Calculated properties

## Mg_5 cluster on the clean MgO(100) surface, lowest-energy geometry found, no chemical reaction with the support
r²SCAN+rVV10 results
remark: this method missed its lab check; a larger cell may hold a lower, longer shape
energy per atom to break the cluster up completely into isolated adatoms on the surface: 0.28 eV
binding energy of one atom to the rest of the adsorbed cluster, relative to an isolated adatom (positive if bound): 0.36 eV
E_form per atom (vs. bulk metal): 0.99 eV
binding energy per atom relative to free atoms (positive = bound): 0.83 eV
energy required to break up into separate 3- and 2-atom clusters on the surface: 0.90 eV

## hafnium oxide (space group Pca2_1, orthorhombic), complex formed by Hf-site Al and the H interstitial, charge -1, spin 1/2, about C1 symmetry, nucleus: O with 1 H at 0.98 Å, 1 Al at 1.95 Å and 2 Hf at 2.37 to 2.40 Å, 2.37 Å from the atom with the most spin
DFT-HSE06 results
remark: this charge is never the stable one; the electron may be partly the host's own
smallest-magnitude principal value of the ¹⁷O hyperfine tensor: -37.2 MHz
intermediate-magnitude principal value of the ¹⁷O hyperfine tensor: -37.5 MHz
principal component of A(¹⁷O) with the largest absolute value: -40.6 MHz
core correction A_1c to the ¹⁷O Fermi-contact hyperfine coupling: -0.30 MHz

## ruthenium(0001) carrying a quarter monolayer of oxygen in hcp hollows, (2×2), band of the wag of CH2 bonded to C and Ru (mixed with the bend of CH bonded to two C and Pt; one mode per cell) at the reacting site after the step Pt(MeCp)Me3 → C9H15Pt* + H* (Pt(MeCp)Me3 dissociates at a C-H bond of the ring's methyl), 1.0 nm² per periodic cell
DFT-PBEsol results
remark: such values missed their lab check in r2SCAN+rVV10; the product may have lower forms
harmonic normal-mode frequency: 1036 cm-1

## CuCl + HBr → CuHBrCl (gas phase, oxidative addition)
PBE0-D3(BJ)//ωB97X-D3(BJ) results
remark: the same calculation in ωB97M-V missed its lab check on transition metals' reaction enthalpies; a species has a lower, rearranged form; a species is a high-lying triplet, not what would really form
enthalpy of reaction at 298 K: 138.9 kJ/mol

## HfO2/SiO2/Si(110), O atom (bonded to 3 Hf at 2.01 to 2.07 Å; 2.4 Å from the defect's centre; 1.2 Å into the amorphous HfO2 from the SiO2/HfO2 interface nearest the channel's lower face) at interstitial H (charge -1; 0.3 Å into the amorphous HfO2 from the SiO2/HfO2 interface nearest the channel's lower face) in a stack
DFT-HSE06 results
remark: one small model of the interface
q_O (IAO, ground state): -0.72 e

## otherwise clean Ge(001)-2×1, reaction H* + H* → H2(g) (recombinative desorption) at facing atoms of two dimer rows (Ge-H and Ge-H), 2.56 nm² cell
RPBE//r²SCAN+rVV10 results
remark: r2SCAN+rVV10 missed its lab check on barriers
activation energy E_a: 1.56 eV
E_b,rev referenced to the adsorbed products: 1.22 eV

## MgF2 (110), ligand transfer F* + SiCl(CH3)3 → Cl* + SiF(CH3)3, which hands Cl to a top Mg atom (originally bonded to 5 F), 1.58 nm² slab cell
r²SCAN+rVV10 results
remark: this method missed its lab check on barriers
activation energy from the adsorbed state: 0.96 eV
transition-state energy relative to the separated reactants: -0.07 eV
reverse barrier height referenced to the adsorbed products: 0.62 eV

## monoclinic zirconia, complex formed by O-site Cl and Zr-site Si, lowest formation energy configuration for each q
DD-r²SCAN results
remark: not checked against measurements
charge-state transition level (+/-) referenced to the VBM: 5.35 eV
pressure dependence of the (+1/-1) level above E_V, d(E_T − E_V)/dP: 4 meV/GPa
pressure coefficient of the depth of the (+1/-1) charge transition level below the conduction band edge: -2 meV/GPa

## GaN:Hg (P6_3mc, N_Hg = 6.1×10²⁰ cm⁻³, substitutional on 1.39% of the Ga sublattice), without spin-orbit coupling, periodic arrangement of neutral dopant atoms, undoped bulk r2SCAN cell dimensions
TASK on r²SCAN geometries results
remark: not checked against measurements; its carriers are neither clearly free nor bound; the valence band edge is ill-defined
dopant-induced shift ΔE of the lowest-lying sublevel of the minority-spin valence-band edge: -0.102 eV
minority-spin spectral weight carried by the lowest level arising from the splitting of the valence band maximum (VBM): 53 %
shift due to doping of the second-lowest minority-spin level arising from the splitting of the valence band maximum (VBM): 0.244 eV
VBM spectral weight in the second lowest of its split levels (minority spin): 42 %

## Mg and Si co-doped wurtzite Al0.75Sc0.25N (8.33% and 8.33% of cation sites, respectively), fully relaxed, one Al28Sc12Si4Mg4N48 SQS, uniform switching through the layered hexagonal (P6_3/mmc) structure
HSE06 on r²SCAN+rVV10 geometries results
computed band gap (at the transition state): 3.11 eV

## reaction SiO* → O* + Si* on Si-terminated Mo3Si(110) precovered with 11.8 O per nm², slab cell with a surface area of 1.35 nm²
rev-vdW-DF2 results
remark: this method missed its lab check on clean surfaces' barriers; the layer has a lower arrangement that the search missed; the barrier may be too high, as the path starts above the reactants' lowest state; the saddle has no imaginary mode on a rigid slab; the surface itself rearranges; the layer rearranges into a higher form than its reference, and a lower one may exist; any barrier to entering the layer is left out
transition-state level on the energy profile, with the gas-phase reactant as zero: -0.91 eV

## silanol-terminated SiO2(101) in the α-cristobalite structure, α_OH = 4.9 OH/nm² (single silanols only), reaction O-Sb(NMe2)2* + H2S → O-Sb(NMe2)(SH)* + HNMe2 (co-reactant's ligand exchange; following O-H* + Sb(NMe2)3 → O-Sb(NMe2)2* + HNMe2; the grafted Sb is bonded to one O of the surface), in-plane supercell area 1.63 nm²
rev-vdW-DF2//r²SCAN+rVV10 results
remark: r2SCAN+rVV10 missed its lab check on barriers
activation energy from the adsorbed state: 0.31 eV
transition-state energy relative to the separated reactants: -0.12 eV
E_b,rev referenced to the adsorbed products: 0.71 eV
energetic span of the reaction path, desorption included (largest rise from any state to a later one): 0.42 eV

## Si0.5Ge0.5(100)-(2×1), with one H on each dimer atom, after adsorbing 3.3 HCl per nm², removal of one surface atom as SiCl4(g), 1.23 nm² slab cell
rev-vdW-DF2//r²SCAN+rVV10 results
remark: not checked against measurements; a rebuilt layer, which a real surface needn't reach; an upper bound; one random arrangement of the alloy
lowest removal energy found among the sites, with any ligands supplied by the surface: 1.90 eV

## rock salt Al0.67Sc0.33N with As on 8.33% of the anion sites, fully relaxed, single Al32Sc16N44As4 SQS
HSE06 on r²SCAN+rVV10 geometries results
remark: the same calculation in r2SCAN+rVV10 missed its lab check
ΔE relative to wurtzite: 250.5 meV per formula unit

## a-GaZnO (Ga:Zn = 1:5), Zn atom (bonded to 4 O; 3.40 Å from the defect) at interstitial H (charge -1; as H on metal; nearest metals Zn at 1.6 Å, Zn at 1.6 Å, Zn at 2.8 Å, Zn at 2.9 Å and Zn at 3.2 Å)
DFT-r2SCAN results
remark: such values missed their lab check; a learned potential made the glass; usually not the lowest form at this charge; includes a lasting rearrangement of the glass
C_Q (e²qQ/h) of ⁶⁷Zn: -20.4 MHz
electric field gradient asymmetry parameter: 0.56

## gallium phosphide, complex formed by Ga-site Cd and Ga-site Cd, charge -1, spin 1/2, about C2v symmetry, nucleus: Ga with 4 P at 2.30 to 2.37 Å, 2.3 Å from the atom with the most spin, mean of 2 alike
r²SCAN on HSE06 geometries results
integrated spin magnetization in the atom's Voronoi volume: -0.001 electrons

## amorphous In-Ga-Zn-O (In:Ga:Zn = 5:1:6), In atom (bonded to 5 O; 3.05 Å from the defect) at interstitial H (charge -1; as a hydroxyl; nearest metals Zn at 2.4 Å, In at 2.4 Å, Zn at 2.4 Å, In at 2.5 Å and Zn at 2.9 Å)
HSE06 on r²SCAN geometries results
remark: such values missed their lab check, which had only other elements; a learned potential made the glass; the structure isn't a minimum in HSE06; it may ionize in a larger cell; metals trap two of the electrons, and in HSE06 such forms are almost never as stable as charge +1
C_Q(¹¹⁵In): 217 MHz

## scandium trialuminide (space group Pm-3m, cubic), Ag randomly substituted for Al, Al-site fraction 8%, overall site fraction 5.8/100
DFT-PBEsol results
density of states at the Fermi level: 0.33 states/(eV atom)

## gaseous Si(vinyl)F3, name: trifluoro(vinyl)silane
G0W0@ωB97X-D3(BJ)//ωB97X-D3(BJ) results
ionisation energy of occupied level 1, counted from the highest, degenerate levels grouped: 11.4 eV
ionisation energy of occupied level 2, counted from the highest, degenerate levels grouped: 12.9 eV
ionisation energy of occupied level 3, counted from the highest, degenerate levels grouped: 15.2 eV
ionisation energy of occupied level 4, counted from the highest, degenerate levels grouped: 15.5 eV
ionisation energy of occupied level 5, counted from the highest, degenerate levels grouped: 16.0 eV
ionisation energy of occupied level 6, counted from the highest, degenerate levels grouped: 16.7 eV

## a free-standing (100) film of 6 cation layers cut from α-PbO2-type (Pbcn) GeO2, indexed on a 4.3 × 5.3 × 4.8 Å cell, with 3 H2O taken up on each face per 25 Å² cell
r²SCAN+rVV10 results
remark: not checked against measurements
tensile (+) or compressive (−) surface stress along the cell's 4.77 Å axis: -3.63 N/m
surface stress σ_s perpendicular to the 4.77 Å cell vector (negative if compressive): -2.73 N/m
absolute shear surface stress along the 4.77 Å lattice vector: 0.18 N/m

## Al diffusion along the Σ13 (510)[001] symmetric tilt grain boundary in fcc Cu
DFT-r2SCAN results
remark: this method missed its lab check
Q along [001] (formation + migration): 0.73 eV
Q along [1-50] (formation + migration): 1.87 eV

## alpha-alumina (space group R-3c, rhombohedral), complex formed by Al-site Ga and Al-site Ga, -1 charge state, S = 1/2, symmetry close to C1
PBEsol on HSE06 geometries results
remark: this charge is never the stable one
net spin magnetization summed over all Al sites: 0.07 electrons
net spin magnetization summed over all Ga sites: 0.37 electrons
net spin magnetization summed over all O sites: 0.56 electrons

## aluminum arsenide (space group F-43m, cubic), under uniaxial strain perpendicular to (100), in-plane lattice parameters fixed
DFT-PBEsol results
Cauchy stress at 1.2% tensile strain: 1.29 GPa
Cauchy stress at 3% tensile strain: 3.17 GPa
Cauchy stress at 6% tensile strain: 6.15 GPa
Cauchy stress at 9% tensile strain: 8.94 GPa
Cauchy stress at 12% tensile strain: 11.5 GPa
Cauchy stress at 15% tensile strain: 13.9 GPa

## glassy La2Si2O7, one N2 molecule, one amorphous cell, at the diffusion path's bottleneck, nearest atom 1.68 Å from its center in the gas-free matrix, minimum penetrant–matrix distance N–O 2.44 Å
transition-state theory on r²SCAN+rVV10 results
remark: not checked against measurements; a learned potential made the glass; bonds of the glass change; what the saddle joins is unconfirmed; the barrier is only a lower bound for its path; one of the path's saddles is unconfirmed, so the barrier may be too low; uncertain by an order of magnitude or more; a real film may be far more permeable
base-10 logarithm of the gas permeability of that cell in mol/(m·s·Pa) at 25 °C in the dilute limit: -53.1
base-10 logarithm of the gas permeability of that cell in mol/(m·s·Pa) at 200 °C in the dilute limit: -39.1
base-10 logarithm of the gas permeability of that cell in mol/(m·s·Pa) at 400 °C in the dilute limit: -31.9
base-10 logarithm of the gas permeability of that cell in mol/(m·s·Pa) at 900 °C in the dilute limit: -24.6